Computed values

At the RPBE ΔSCF on r2SCAN+rVV10 geometries level, a C atom (in C4H10AlO; bonded to 3 H and C; one of 2 alike) of reacted AlMe2(OiPr) (split into C4H10AlO (on W) and CH3 (on W)) on bare W(110) surface (adsorption density 0.88 nm⁻²) (remark: not checked against measurements; other products may be lower) shows a core-level C 1s binding-energy shift (relative to C bonded to 3 H and C in gaseous AlMe2(OiPr), after adding the adsorbate-free surface's work function) of -0.76 eV.
According to ωB97M-V/C-PCM//B3LYP-D4, the aqueous cleavage of the Si-H bond of SiH(SiH3)2-H (a cluster model of silicon) by HF with HCl (3 extra explicit H2O, [preassociated etchant] = 1 M, direct route, no adduct) (remark: this method missed its lab check) has an activation free energy at 25 °C (largest rise from the reactants or any earlier minimum) of 104.6 kJ/mol and a log₁₀(k_TST/s⁻¹) per bond (25 °C, [preassociated etchant] = 1 M) of -5.5.
At the rev-vdW-DF2 level, an adlayer of NH3 on Si-terminated C54-TiSi2(111) (1.36 nm² cell) shows a work function for an areal density of 0.7 adsorbates per nm² of 4.13 eV, a layer-averaged Bader charge of the adsorbates at a surface density of 0.7 nm⁻² of 0.04 e, a work function for an areal density of 2.9 adsorbates per nm² of 2.73 eV, a layer-averaged Bader charge of the adsorbates at a surface density of 2.9 nm⁻² of -0.01 e, a work function for an areal density of 4.4 adsorbates per nm² of 2.55 eV and a layer-averaged Bader charge of the adsorbates at a surface density of 4.4 nm⁻² of -0.04 e.
At the r2SCAN ΔSCF on r2SCAN+rVV10 geometries level, a C atom (in C8H26N4Zr; bonded to 3 H and N; one of 8 alike) of reacted Zr(NMe2)4 (turned into C8H26N4Zr (with H2 from the slab, on O)) on amorphous SiO2 with 4.1 OH per nm² (coverage 0.69 per nm²) (remark: not checked against measurements; one small patch, and a learned potential made the glass; the surface is metastable, as it has a lower form; other products may be lower) shows a binding-energy shift of the C 1s photoelectron peak relative to the C site bonded to 3 H and N in the gas-phase TDMAZ precursor of 0.42 eV, a C 1s initial-state CLS (vs. C bonded to 3 H and N in gas-phase TDMAZr) of 1.00 eV and a final-state (screening) part of the C 1s shift (relative to C bonded to 3 H and N in gaseous Zr(NMe2)4) of -0.58 eV.